Calculated properties

a-Ga–Ge–Se–S (20 at.% Ga, 16 at.% Ge, 14 at.% Se and 50 at.% S) was studied in r2SCAN+rVV10 (remark: a learned potential made the glass), where its harmonic heat capacity (100 K) equals 0.257 J/(g K), its harmonic heat capacity (150 K) equals 0.334 J/(g K), its harmonic heat capacity (200 K) equals 0.381 J/(g K), its harmonic heat capacity (250 K) equals 0.409 J/(g K), its harmonic heat capacity (300 K) equals 0.426 J/(g K) and its harmonic heat capacity (400 K) equals 0.445 J/(g K).
a-Ga0.51Ge0.29W0.2Ox was studied in r2SCAN+rVV10 (remark: a learned potential made the glass; the cells have voids), where its harmonic heat capacity (100 K) equals 0.192 J/(g K), its harmonic heat capacity (150 K) equals 0.275 J/(g K), its harmonic heat capacity (200 K) equals 0.338 J/(g K), its harmonic heat capacity (250 K) equals 0.387 J/(g K), its harmonic heat capacity (300 K) equals 0.425 J/(g K) and its harmonic heat capacity (400 K) equals 0.478 J/(g K).
Within r2SCAN+rVV10, amorphous Si64Zn24Ti12 oxide (remark: a learned potential made the glass) is found to have a harmonic heat capacity (500 K) of 0.829 J/(g K) and a harmonic heat capacity (600 K) of 0.876 J/(g K).
Within r2SCAN+rVV10, amorphous Si58Al32B10 oxide (remark: a learned potential made the glass) is found to have a harmonic heat capacity (500 K) of 1.00 J/(g K) and a harmonic heat capacity (600 K) of 1.07 J/(g K).